Simulation summary

Task: estimate the RPBE//rev-vdW-DF2 result for the dissociation step *CH3C → *CH3 + *C on the (110) facet of Mo (remark: not checked against measurements).
Answer: ΔE_rxn (species adsorbed separately) 0.25 eV

Task: estimate the LAK ΔSCF on r²SCAN geometries result for a Zn atom (neighbours O at 1.90 and 2.03 Å; H at 1.57 and 1.91 Å; nearest metal Ga at 3.01 Å; 1.57 Å from the defect) at an O vacancy holding two H (charge 0; as two H on metals; the missing O was bonded to 1 In, 1 Ga and 1 Zn; nearest metals Ga at 1.7 Å, Zn at 1.8 Å, In at 2.7 Å, Zn at 2.8 Å and In at 3.5 Å) in InGaZnO4 in a low-density amorphous state at 5.24 g/cm³ (remark: not checked against measurements; a learned potential made the glass).
Answer: zinc 2p core-level binding energy minus its mean value in the film without defects 0.16 eV

Task: estimate the ωB97M-V//r²SCAN+rVV10 result for the etch step (*O)2SiF(OH) + HF(g) + H2O(g) → (*O)SiF2(OH) + *OH + H2O(g) (HF breaking the Si-O back bond, with H2O as the proton's relay) on α-quartz SiO2(0001) with 9.7 geminal silanols per nm² (1.44 nm² cell) (remark: not checked against measurements; a better way to the gas may need less).
Answer: E_des of the gaseous product 0.54 eV

Task: estimate the r²SCAN+rVV10 result for the ligand transfer F* + BCl3 → Cl* + BFCl2, which hands Cl to a top Ca atom (originally bonded to 7 F) on CaF2(111) (1.52 nm² cell).
Answer: equilibrium length of the newly formed Cl-Ca bond in the optimized product structure 2.81 Å

Task: estimate the rev-vdW-DF2 result for the reaction Ni(Me-amd)2(g) + H2(g) → Ni(s) + 2 HMe-amd(g) (HMe-amd: N,N'-dimethylacetamidine, Me-amd: N,N'-dimethylacetamidinate) (remark: this method missed its lab check, putting depositions too far uphill).
Answer: electronic energy change of the reaction, ΔE -1.35 eV, free energy change of the reaction at 200 °C, 1 bar of each gas -1.27 eV, free energy change of the reaction at 300 °C, 1 bar of each gas -1.30 eV and free energy change of the reaction at 400 °C, 1 bar of each gas -1.32 eV

Task: estimate the r2SCAN result for a Ga atom (bonded to 4 O; 3.16 Å from the defect) at interstitial H (charge -1; as a hydroxyl; nearest metals Ga at 2.5 Å, In at 2.7 Å, Ga at 3.2 Å, In at 3.2 Å and Ga at 3.5 Å) in amorphous In-Ga-Zn oxide (In:Ga:Zn = 2:2:1) (remark: not checked against measurements; a learned potential made the glass; it may ionize in a larger cell; metals trap two of the electrons, and in HSE06 such forms are almost never as stable as charge +1; includes a lasting rearrangement of the glass; without the cell's charged background, about 0.2 eV higher per unit of positive charge; with the core hole its sign may differ).
Answer: initial-state Ga 1s binding energy relative to the average for gallium in the defect-free film -0.28 eV and Ga 1s binding energy shift in the initial-state approximation, relative to the same atom without the defect -0.39 eV

Q: What does harmonic transition-state theory on rev-vdW-DF2 give for the surface reaction CH2CHCH(ads) + O(ads) → CH2CHC(ads) + OH(ads) on Ir(211) (remark: this method missed its lab check on barriers; a much lower path may exist)?
A: The log10 of the forward rate constant in site⁻¹ s⁻¹ at 200 °C and unit coverages is -6.1, the log10 of the forward rate constant in site⁻¹ s⁻¹ at 300 °C and unit coverages is -2.8, the log10 of the forward rate constant in site⁻¹ s⁻¹ at 400 °C and unit coverages is -0.5 and the log10(k_rev/s⁻¹) at 300 °C, per site at unit coverages is -3.2.

Q: What does PBE0-D3(BJ) give for gaseous Al(CH3CH(CH2)CH3)2Br?
A: The total dipole moment is 1.99 D, the highest occupied molecular orbital (HOMO) level is -7.23 eV, the calculated HOMO–LUMO separation is 6.50 eV, the zero-point vibrational energy is 639.1 kJ/mol and the standard-state entropy at 298 K is 511 J/(mol K).

Q: What does transition-state theory on optB88-vdW//r²SCAN+rVV10 give for tetrakis(ethylmethylamido)hafnium adsorbed on a full inhibitor layer of butylphosphonic acid (bound by BuPO3H2 → PC4H10O3* + ½ H2; 5.7 per nm²) on bare (0001) face of ruthenium (A = 1.57 nm², P = 10 Pa) (remark: not checked against measurements; the reference layer relaxed to a lower form; with estimated vibrations)?
A: The base-10 logarithm of the equilibrium fractional coverage of the intact adsorbate at 250 °C, without reactions is -7.5.

Q: What does HISS give for P_Ga in gallium monoarsenide (GaAs) (M_tot = 0 μ_B at q = +2, M_tot = 1 μ_B at q = +1) (remark: such values missed their lab check)?
A: The FWHM at 0 K of the luminescence from electron capture by a centre of charge +2 is 0.15 eV and the emission linewidth at 0 K for hole capture by the +1 charge state is 0.16 eV.

Task: estimate the ωB97M-V/C-PCM//B3LYP-D4 result for the aqueous cleavage of the Si-Si bond of SiH(OSiH3)(SiH3)-SiH3 (a cluster model of silicon's native oxide) by OH⁻ (3 further explicit waters, etchant at 1 mol/L, associative path) (remark: this method missed its lab check).
Answer: G(reactant complex) − G(separated reactants) at 25 °C 39.7 kJ/mol, free-energy difference at 25 °C (first intermediate, an adduct, minus separated reactants) 2.2 kJ/mol, free energy of the second transition state (Si–Si bond breaking) with respect to the isolated reactants at 25 °C 12.5 kJ/mol, Gibbs free energy of the second intermediate (bond cleaved, new group on the central atom) relative to the separated reactants at 25 °C -4.6 kJ/mol, free energy of the H-transfer transition state TS3 relative to the isolated reactants at 25 °C -0.3 kJ/mol and relative free energy of the product complex (PC) at 25 °C, with the sum of the isolated reactants set to zero -104.8 kJ/mol

Q: What does RPBE-D3//r²SCAN+rVV10 give for CHF3 adsorbed on β-Si3N4(0001) carrying 6.0 F atoms and 6.0 NH groups per square nanometre (associative (non-dissociative) adsorption at 0.67 nm⁻²) (remark: not checked against measurements)?
A: The adsorption energy, negative when adsorption is favourable is -0.20 eV.